DFT results

Q: What does PBE0-D3(BJ)//ωB97X-D3(BJ) give for the gas-phase dissociation WF5(SMe) → WF5 + SMe (remark: not checked against measurements)?
A: The bond dissociation energy at 0 K is 2.34 eV.

Q: What does r2SCAN with HSE06 band edges give for a Ru interstitial in hafnon (hafnium silicate) (remark: a lower state may be missing; less sure for a partly filled d or f shell; a charge may not be stable; the host's gap may be too narrow)?
A: The transition level above valence band (+2/+1) is 3.91 eV, the transition level below conduction band (+2/+1) is 3.33 eV, the transition level above valence band (+1/0) is 4.12 eV and the transition level below conduction band (+1/0) is 3.13 eV.

Task: estimate the HSE06 result for an As dangling bond (back-bonded to two Ga) near the Al2O3/As-terminated GaAs(001) interface (0.7 Å into the GaAs from interface 1, the upper As-terminated (001) face of GaAs against Al2O3, total charge +1, reaction: As-H + H in a bond of the channel → bare As + H2) (remark: one path at one site in one model; the bonds that change differ from those named; an end point may not be fully relaxed; more than one step, with one saddle converged; not checked against measurements).
Answer: energy of the transition state relative to the neutral dangling bond alone, H2 in the gas and a hole at the valence edge of GaAs 0.58 eV

Task: estimate the LAK on r2SCAN geometries result for an O atom (bonded to 2 In and 1 Zn; to 3 In and 1 Zn without the defect; 2.76 Å from the defect) at an O vacancy (charge +2; the missing O was bonded to 3 In; nearest metals In at 2.3 Å, In at 2.6 Å, In at 2.6 Å, Zn at 2.9 Å and In at 2.9 Å) in amorphous oxide with a metal composition of In:Ga:Zn = 5:1:3 (remark: such values missed their lab check; a learned potential made the glass).
Answer: quadrupole coupling C_Q of ¹⁷O 3.80 MHz

Q: What does transition-state theory on r2SCAN-D4//PBE0-D3(BJ) give for the gas-phase reaction Si(NCO)4 + H2O → Si(NCO)3(OH) + HNCO (remark: not checked against measurements; the barrier from the reactants' complex may be much higher)?
A: The log10 of the rate per molecule in s⁻¹ under 100 Pa of the co-reactant (200 °C) is -8.6, the log10 of the rate per molecule in s⁻¹ under 100 Pa of the co-reactant (300 °C) is -6.7 and the log10 of the rate per molecule in s⁻¹ under 100 Pa of the co-reactant (400 °C) is -5.3.

Q: What does r²SCAN give for a Zn atom (bonded to 5 O; 2.11 Å from the defect) at an O vacancy (charge +2; the missing O was bonded to 3 In and 1 Zn; nearest metals Zn at 2.1 Å, In at 2.2 Å, In at 2.5 Å, In at 2.7 Å and Zn at 3.4 Å) in amorphous In-Zn oxide (In:Zn = 1:1) (remark: not checked against measurements; a learned potential made the glass; without the cell's charged background, about 0.2 eV higher per unit of positive charge; with the core hole its sign may differ)?
A: The initial-state Zn 1s binding-energy shift (relative to its element's mean in the defect-free film) is -0.04 eV and the initial-state Zn 1s binding-energy shift (relative to the same atom without the defect) is 0.19 eV.

Q: What does scalar-relativistic r2SCAN give for an isolated pair of neutral Ne and As atoms (lowest electronic state found)?
A: The highest occupied orbital energy (0.15 Å apart) is -3.86 eV, the highest occupied orbital energy (0.2 Å apart) is -3.72 eV, the highest occupied orbital energy (0.25 Å apart) is -2.56 eV, the highest occupied orbital energy (0.3 Å apart) is -2.81 eV, the highest occupied orbital energy (0.35 Å apart) is -3.44 eV and the highest occupied orbital energy (0.4 Å apart) is -4.50 eV.

Q: What does r2SCAN+rVV10//rev-vdW-DF2 give for the surface reaction SiHI* → SiI* + H* on the Si-terminated IrSi(011) surface (axes b < a < c) (remark: not checked against measurements; an adsorbate has partly split)?
A: The reaction energy (each species adsorbed separately) is 0.17 eV.